Simulation summary

Task: estimate the r2SCAN+rVV10 result for the (001) surface plane of tetragonal BaAgZnAlTe₄ (I4̄, tetragonal) (remark: perhaps lowered by a distortion).
Answer: surface energy 0.65 J/m²

Q: What does r2SCAN+U give for the (111) surface plane of bixbyite Ga₂O₃?
A: The surface energy is 0.96 J/m².

Q: What does r²SCAN give for the (112) surface plane of tetragonal La₂Pd₅Si₂ (P4/mmm, tetragonal)?
A: The surface energy is 1.24 J/m².

Task: estimate the r²SCAN result for the (110) surface of Hf2TaOs (Fm-3m).
Answer: surface energy 2.18 J/m²

Task: estimate the r²SCAN result for the (130) surface of LaMn2Ni3 (Cmmm).
Answer: surface energy 1.55 J/m²

Task: estimate the r²SCAN result for the (213̄1) surface plane of hexagonal SrNi₂In₃ (P6/mmm, hexagonal) (no spin).
Answer: surface energy 0.90 J/m²

Task: estimate the r2SCAN+rVV10 result for the (001) surface plane of tetragonal LiCu₂SbS₄ (I4̄2m, tetragonal).
Answer: surface energy 0.55 J/m²

Task: estimate the r2SCAN+rVV10 result for the (011) surface plane of orthorhombic K₂CuVSe₄ (Fddd, orthorhombic).
Answer: surface energy 0.26 J/m²

Q: What does r²SCAN give for the (320) surface plane of orthorhombic Ti₇Ta₂O₇N₂ (Amm2, orthorhombic)?
A: The surface energy is 1.96 J/m².

Q: What does r²SCAN give for the (110) surface plane of orthorhombic NaCaBiWO₆ (Pna2₁, orthorhombic)?
A: The surface energy is 0.39 J/m².

Task: estimate the r²SCAN result for the (01-12) surface of Al3VO6 (R3).
Answer: surface energy 1.67 J/m²

Q: What does r²SCAN give for the (011) surface plane of monoclinic FeSbO₄ (P2/c, monoclinic)?
A: The surface energy is 1.33 J/m².

Q: What does r²SCAN give for the (001) surface plane of orthorhombic WMo₂Ni₃Pd₃ (Pmmn, orthorhombic) (no spin)?
A: The surface energy is 2.13 J/m².

Task: estimate the r²SCAN result for the (001) surface of CaAgAsO4 (Pnma).
Answer: surface energy 0.63 J/m²

Task: estimate the r²SCAN result for the (101) surface of Pd2Cu8AgAu13 (P4mm).
Answer: surface energy 1.18 J/m²

Q: What does r²SCAN give for the (01-12) surface of ScTaMnCo3 (R3m)?
A: The surface energy is 2.26 J/m².

Q: What does r2SCAN+rVV10 give for the (21-34) surface of Ba2Sr2MgCdMo2O12 (R-3)?
A: The surface energy is 1.29 J/m².

Task: estimate the r2SCAN+U result for the (31-1) surface of CuAl3O6 (C2).
Answer: surface energy 1.67 J/m²

Task: estimate the r²SCAN result for the (001) surface plane of orthorhombic Ni₆TiO₈ (Cmcm, orthorhombic).
Answer: surface energy 1.07 J/m²

Task: estimate the r²SCAN result for the (101) surface plane of orthorhombic TlAuSe (Cmcm, orthorhombic) (remark: perhaps lowered by a distortion).
Answer: surface energy 0.20 J/m²

Task: estimate the r2SCAN+rVV10 result for the (101) surface plane of orthorhombic Li₅MgSbSe₂ (Imm2, orthorhombic).
Answer: surface energy 0.47 J/m²

Q: What does r2SCAN+rVV10 give for the (10-17) surface of FrLuO2 (R-3m)?
A: The surface energy is 0.43 J/m².

Task: estimate the r²SCAN result for the (202̄3) surface plane of NiAs-type MgS.
Answer: surface energy 0.80 J/m²

Q: What does r²SCAN give for the (112̄6) surface plane of rhombohedral CaAl₃ (R3̄m, rhombohedral)?
A: The surface energy is 0.88 J/m².